crystal  symmetry  functional  result
Na4SnO3 (sodium tin oxide)  #9  HSEsol  magnetization M 0.00 μ_B/atom
Cu(IO3)2 (copper(II) iodate)  #4  Boltzmann equation in r2SCAN+U  coherence fraction κ_C/κ_L at 300 K (r2SCAN+U, BTE) 20.49 %; mean relative phonon linewidth at 300 K (BTE, r2SCAN+U) 3.54 %
AgCuCdSiSe4  #82  hybrid DFT (HSE06)  theoretical smallest direct gap 1.68 eV
MgCrV(PO4)2(OH)2  #2  r2SCAN+U  max. atomic moment 2.45 μ_B; μ_0M_s 0.00 T; energy advantage of parallel spin alignment over the best alternative arrangement -1 meV per magnetic atom